Simulation summary

chalcopyrite In$_{0.5}$Ga$_{0.5}$P in #122
functional: SevenNet-l3i5 (machine-learned potential)
ΔE$_f$: -0.3 eV/atom

Ge$_7$Si$_5$ in #146
functional: LDA
remark: doubtful: it includes the strain energy of another functional's geometry
ΔE$_f$: 0.0 eV/atom

WSSe in #164
functional: PET-OMat-S (machine-learned potential)
remark: doubtful: it includes the strain energy of another functional's geometry
ΔE$_f$: -0.7 eV/atom

BiSbTe$_3$ in #10, two-dimensional crystal, 1 layer
functional: PET-OMat-S+D3(BJ) (machine-learned potential)
ΔE$_f$: -0.1 eV/atom

Mg$_2$Cd$_6$Se$_4$Te$_3$S in #8
functional: LAK
remark: doubtful: it includes the strain energy of another functional's geometry
ΔE$_f$: -0.8 eV/atom

LiTiO2 in I41/amd
functional: PBEsol
ΔE$_f$: -2.8 eV/atom

LuVS$_4$ in #141
functional: PBEsol
ΔE$_f$: -1.2 eV/atom

HfZrTiSe6 in Cm
functional: LDA
remark: doubtful: it includes the strain energy of another functional's geometry
ΔE$_f$: -1.3 eV/atom

BiSbSTe2 in R3m, sheet, 1 layer
functional: LDA
remark: doubtful: it includes the strain energy of another functional's geometry
ΔE$_f$: -0.1 eV/atom

Ag$_3$Zn$_7$ in #156
functional: PET-MAD-S 1.6 (machine-learned potential)
ΔE$_f$: 0.0 eV/atom

ordered CdSe$_{0.5}$Te$_{0.5}$ in #156
functional: PBE
remark: doubtful: it includes the strain energy of another functional's geometry
ΔE$_f$: -0.5 eV/atom

SrSbSe3 in R-3
functional: PET-OMat-S+D3(BJ) (machine-learned potential)
ΔE$_f$: -0.8 eV/atom